[PET-OMat-S (machine-learned potential)] tetragonal Hf4NbVGe4 (P4/m, No. 83): atomic volume = 17.8 Å³/atom
[r2SCAN] trigonal Ba3FeTaNbO9 (P3m1, No. 156): atomic volume = 13.7 Å³/atom
[r2SCAN] Mg4Pt2GaSi (P-6m2), (11-20) surface, 4.3 Å film (remark: doubtful): density of states N(E) averaged over approximately E_F ± 0.2 eV = 0.658 states/eV per atom
[PBEsol] tetragonal AuCu (100) surface (I41/amd, No. 141), 11.3 Å film: electron work function = 4.77 eV
[PBEsol] rhombohedral ScPt4Al3 (11-20) surface (R-3m, No. 166), 10.7 Å film: electron work function = 4.68 eV
[SevenNet-l3i5+D3(BJ) (machine-learned potential)] monoclinic Bi2Te2O (C2/m, No. 12): atomic volume = 26.9 Å³/atom
[HSE06] Pt3Cu4 (R3), Zn substituting for Pt, 16.7% Zn: density of states N(E) averaged over approximately E_F ± 0.4 eV = 0.268 states/eV per atom
[r2SCAN] hexagonal MgGa2 (0001) surface (P63/mmc, No. 194), 13.6 Å film (remark: doubtful): density of states N(E) averaged over approximately E_F ± 0.2 eV = 0.368 states/eV per atom
[HSE06] monoclinic Hf3Rh2NiGa2Al (Cm, No. 8): density of states N(E) averaged over approximately E_F ± 0.4 eV = 0.360 states/eV per atom
[MACE-MPA-0 (machine-learned potential)] YScO2 (R-3m), neutral O interstitial, 28-atom cell, from the pure elements: E_form = -6.42 eV
[r2SCAN+rVV10] monoclinic Ag2Cu3F8 (110) surface (C2/m, No. 12), 15.3 Å film (remark: doubtful: it includes the strain energy of another functional's geometry): specific surface energy = 0.37 J/m²
[HISS] orthorhombic ordered In0.5Ga0.5P0.5As0.5 (010) surface (Pmm2, No. 25), 6.1 Å film: calculated direct gap E_g,dir = 1.603 eV
[HSE06] Cu2HfS3 (P21/m), (100) surface, 12.1 Å film: calculated direct gap E_g,dir = 1.488 eV
[PBEsol] KLiTlSb (R3m), (11-20) surface, 4.7 Å film: specific surface energy = 0.34 J/m²
[vdW-DF2] monoclinic TaOCl2Br (C2/m, No. 12), neutral tantalum vacancy, 30-atom cell: total magnetization of the cell = 1.001 μB, maximum local spin moment = 0.172 μB
[PBEsol] tetragonal Ca2Pt2Pd2P3 (100) surface (I-4m2, No. 119), 4.1 Å film: mean nearest-neighbour distance = 2.429 Å, geometric slab thickness excluding atomic radii = 3.286 Å, minimum interatomic distance = 2.250 Å